Calculated properties

Compound, Space group, Case, Theory, Result
W₃ReS₂Se₆, Pm, "+1.5% biaxial strain in the (001) plane, other dimensions held", PBE+D3(BJ), average nearest-neighbor distance ⟨dNN⟩ 2.490 Å; shortest S–neighbor distance in the first coordination shell 2.425 Å; distance from sulfur to the furthest atom in its first coordination sphere 2.430 Å
PdTaNbS6, -, "sheet, +2% biaxial strain in its plane", GGA-PBEsol, average nearest-neighbor distance ⟨dNN⟩ 2.404 Å; vertical distance between the top and bottom atoms 3.580 Å; shortest Pd–neighbor distance in the first coordination shell 2.331 Å; distance from palladium to the furthest atom in its first coordination sphere 2.352 Å
WTa₂, P3̄m1, on the lattice of WMo2, GGA-PBEsol, average nearest-neighbor distance ⟨dNN⟩ 2.671 Å; ⟨d⟩ from the Ta site to its 12 NNs 2.841 Å
CrMoO6, P4/mmm, on the lattice of WMoO6, GGA-PBE, average nearest-neighbor distance ⟨dNN⟩ 1.889 Å; ⟨d⟩ from the Cr site to its 6 NNs 1.887 Å
ordered Si₂.₅Ge₀.₅N₄, Cc, +4.5% shear strain between [001] and [010], GGA-PBEsol, average nearest-neighbor distance ⟨dNN⟩ 1.744 Å; shortest Si–neighbor distance in the first coordination shell 1.718 Å; distance from silicon to the furthest atom in its first coordination sphere 1.771 Å
Si₃Ge₂Sn, P3m1, "+2.25% uniaxial strain along [1-100], other dimensions held", GGA-PBEsol, average nearest-neighbor distance ⟨dNN⟩ 2.442 Å; shortest Ge–neighbor distance in the first coordination shell 2.404 Å; distance from germanium to the furthest atom in its first coordination sphere 2.654 Å
PtCoPd, Imm2, on the lattice of FeCoPd, GGA-PBEsol, average nearest-neighbor distance ⟨dNN⟩ 2.528 Å; ⟨d⟩ from the Pt site to its 12 NNs 2.600 Å
HfSnSe₄, -, "nanosheet, on the lattice of TiSnSe4", GGA-PBEsol, average nearest-neighbor distance ⟨dNN⟩ 2.655 Å; vertical distance between the top and bottom atoms 3.264 Å; ⟨d⟩ from the Hf site to its 6 NNs 2.650 Å
HfGe₂Si₃N₈, C2, "-3% biaxial strain in the (001) plane, other dimensions held", r²SCAN, average nearest-neighbor distance ⟨dNN⟩ 1.742 Å; shortest Si–neighbor distance in the first coordination shell 1.682 Å; distance from silicon to the furthest atom in its first coordination sphere 1.788 Å
TiHf₂C₂N, I4mm, "-4.5% uniaxial strain along [110], other dimensions held", GGA-PBEsol, average nearest-neighbor distance ⟨dNN⟩ 2.137 Å; shortest N–neighbor distance in the first coordination shell 2.137 Å; distance from nitrogen to the furthest atom in its first coordination sphere 2.330 Å
Ti3CN2, P-3m1, "+1.5% biaxial strain in the (0001) plane, other dimensions held", GGA-PBE, average nearest-neighbor distance ⟨dNN⟩ 2.147 Å; shortest C–neighbor distance in the first coordination shell 2.152 Å; distance from carbon to the furthest atom in its first coordination sphere 2.152 Å
MgSnO₂, P4mm, on the lattice of CdSnO2, PBE+D3(BJ), average nearest-neighbor distance ⟨dNN⟩ 2.076 Å; ⟨d⟩ from the Mg site to its 4 NNs 2.024 Å
Nb3AsP2, C2, "+1.6% biaxial strain in the (001) plane, other dimensions held", r²SCAN, average nearest-neighbor distance ⟨dNN⟩ 2.563 Å; shortest P–neighbor distance in the first coordination shell 2.546 Å; distance from phosphorus to the furthest atom in its first coordination sphere 2.623 Å
SnMoSe₄, P3̄m1, on the lattice of SnMoS4, rev-vdW-DF2, average nearest-neighbor distance ⟨dNN⟩ 2.599 Å; ⟨d⟩ from the Se site to its 3 NNs 2.599 Å
ordered Ge₂.₅Si₀.₅N₄, R3̄m, "+2% biaxial strain in the (10-10) plane, other dimensions held", GGA-PBEsol, average nearest-neighbor distance ⟨dNN⟩ 1.935 Å; shortest Ge–neighbor distance in the first coordination shell 1.909 Å; distance from germanium to the furthest atom in its first coordination sphere 2.024 Å
westerveldite (iron arsenide), -, "+3% biaxial strain in the (001) plane, other dimensions held", GGA-PBEsol, average nearest-neighbor distance ⟨dNN⟩ 2.338 Å; shortest Fe–neighbor distance in the first coordination shell 2.338 Å; distance from iron to the furthest atom in its first coordination sphere 2.488 Å
Ba₂SrZr₃O₉, P4mm, on the lattice of Ba2SrTi3O9, GGA-PBE, average nearest-neighbor distance ⟨dNN⟩ 2.150 Å; average distance from the Zr site to its first coordination shell 2.003 Å
spinel CdCr2Se4, Fd-3m, "+2% uniaxial strain along [111], other dimensions held", GGA-PBE, average nearest-neighbor distance ⟨dNN⟩ 2.584 Å; shortest Se–neighbor distance in the first coordination shell 2.566 Å; distance from selenium to the furthest atom in its first coordination sphere 2.680 Å
Pt₃Pb₂TeS, R3m, "-1.5% uniaxial strain along [0001], other dimensions held", GGA-PBE, average nearest-neighbor distance ⟨dNN⟩ 2.548 Å; shortest S–neighbor distance in the first coordination shell 2.327 Å; distance from sulfur to the furthest atom in its first coordination sphere 2.327 Å
YGa₃N₄, Cmmm, on the lattice of YSc3N4, GGA-PBE, average nearest-neighbor distance ⟨dNN⟩ 2.253 Å; ⟨d⟩ from the Ga site to its 6 NNs 2.281 Å
ordered WGe₀.₅Si₁.₅, Cm, "+2% uniaxial strain along [001], other dimensions held", r²SCAN, average nearest-neighbor distance ⟨dNN⟩ 2.601 Å; shortest Si–neighbor distance in the first coordination shell 2.579 Å; distance from silicon to the furthest atom in its first coordination sphere 2.705 Å
ZnFe₂HfO₆, R3, +0.75% shear strain between [0001] and [11-20], GGA-PBE, average nearest-neighbor distance ⟨dNN⟩ 1.970 Å; shortest O–neighbor distance in the first coordination shell 1.947 Å; distance from oxygen to the furthest atom in its first coordination sphere 2.269 Å
KCO₂, Pbam, +1.5% shear strain between [010] and [001], GGA-PBE, average nearest-neighbor distance ⟨dNN⟩ 1.660 Å; shortest O–neighbor distance in the first coordination shell 1.264 Å; distance from oxygen to the furthest atom in its first coordination sphere 1.269 Å
LaPt₅, P6/mmm, +3.6% shear strain between [1-100] and [11-20], r²SCAN, average nearest-neighbor distance ⟨dNN⟩ 2.752 Å; shortest Pt–neighbor distance in the first coordination shell 2.669 Å; distance from platinum to the furthest atom in its first coordination sphere 2.753 Å
MgCdZn₂S₄, Pm, "+3% biaxial strain in the (001) plane, other dimensions held", GGA-PBE, average nearest-neighbor distance ⟨dNN⟩ 2.431 Å; shortest Cd–neighbor distance in the first coordination shell 2.589 Å; distance from cadmium to the furthest atom in its first coordination sphere 2.596 Å
MnFeNi2, Cmmm, "+2.4% biaxial strain in the (100) plane, other dimensions held", GGA-PBEsol, average nearest-neighbor distance ⟨dNN⟩ 2.471 Å; shortest Mn–neighbor distance in the first coordination shell 2.471 Å; distance from manganese to the furthest atom in its first coordination sphere 2.533 Å
TiSeTe, -, "nanosheet, on the lattice of HfSeTe", GGA-PBE, average nearest-neighbor distance ⟨dNN⟩ 2.670 Å; vertical distance between the top and bottom atoms 3.074 Å; ⟨d⟩ from the Ti site to its 6 NNs 2.716 Å
γ-germanium telluride, Pnma, +2.25% shear strain between [001] and [010], rev-vdW-DF2, average nearest-neighbor distance ⟨dNN⟩ 2.869 Å; shortest Ge–neighbor distance in the first coordination shell 2.869 Å; distance from germanium to the furthest atom in its first coordination sphere 3.210 Å
ordered In₀.₈₇₅Ga₀.₁₂₅, Cmmm, "+1.5% uniaxial strain along [100], other dimensions held", GGA-PBE, average nearest-neighbor distance ⟨dNN⟩ 3.283 Å; shortest In–neighbor distance in the first coordination shell 3.282 Å; distance from indium to the furthest atom in its first coordination sphere 3.423 Å
CoGe₃Ni₂Si₃, I4̄m2, on the lattice of CoPd3Ni2Si3, GGA-PBEsol, average nearest-neighbor distance ⟨dNN⟩ 2.378 Å; ⟨d⟩ from the Ge site to its 4 NNs 2.390 Å
GaTe, P63/mmc, on the lattice of GaSe, PBE+D3(BJ), average nearest-neighbor distance ⟨dNN⟩ 2.478 Å; ⟨d⟩ from the Te site to its 3 NNs 2.584 Å
NiPd, R3̄m, on the lattice of NiCu, GGA-PBEsol, average nearest-neighbor distance ⟨dNN⟩ 2.473 Å; ⟨d⟩ from the Pd site to its 12 NNs 2.479 Å